First-principles data

Calculations on BiInSn2S5 (space group Cmc2_1) with r2SCAN shifted to the HSE06 gap with spin–orbit coupling yield a refractive index extrapolated to infinite wavelength of 3.39, an ion-clamped dielectric constant of 11.5, a n(589 nm) of 4.22, a birefringence Δn at long wavelengths of 0.310, a birefringence at 589 nm of 0.563 and a threshold energy for direct absorption of 1 per micrometer of 1.36 eV.